{"formula": "OH-terminated α-cristobalite SiO2(101) bearing 4.9 single Si–OH groups per square nanometer", "case": "surface O atom (bonded to Si, and to Al of the adsorbate; 0.3 Å below the adsorbate-free surface's top heavy atom) beside the adsorbed product of the step O-AlMeCl* + O3 → O-AlCl(CH2-OOOH)* (earlier: AlMe2Cl monomer binds at O-H and loses Me as CH4), coverage 0.61 per nm²", "xc": "r²SCAN+rVV10", "remark": "the product may have lower forms", "bond length O-Si [Å]": 1.60, "bond length O-Al (to the adsorbate) [Å]": 1.73}